Simulation summary

| compound | space group | method | E_f [eV per atom] |
|---|---|---|---|
| Y2Ni4CuGa3 | P-4m2 | DFT-r2SCAN | -0.50 |